First-principles data

When Mg14ZnAl [P-6m2] is calculated with r²SCAN, the E_form is 0.01 eV atom⁻¹.

When La3Ga [Pm-3m] is calculated with r²SCAN, the E_form is -0.31 eV atom⁻¹.